crystal	symmetry	theory	result
Mg2In3TiS8	R-3m	DFT (r2SCAN)	calculated Eg 0.44 eV
La(SeO₃)F	#14	DFT (r2SCAN)	shear modulus G 27.3 GPa; E 70.1 GPa; lateral contraction ratio ν 0.29; density 5.12 g/cm3; K 48.2 GPa; universal anisotropic index 2.2
CaGa₂SiO₆	#15	DFT (r2SCAN)	magnitude of CQ(Ga) 38.5 MHz; highest Ga NQR frequency 20.8 MHz; zz component of the Si electric-field-gradient tensor in its principal axis system 1.26 ×10²¹ V/m²; asymmetry parameter of the electric field gradient at Si 0.61
C₂₃H₁₉N₃S₂	#5	r2SCAN+rVV10	electron DOS effective mass 3.1 m_0; effective density of states at the conduction band edge at 300 K 1.4e+20 cm⁻³; ΔE to next CB 0.30 eV; hole effective mass mh* 18 m_0; valence-band density-of-states effective mass 14 m_0; effective density of states in the valence band at 300 K 1.3e+21 cm⁻³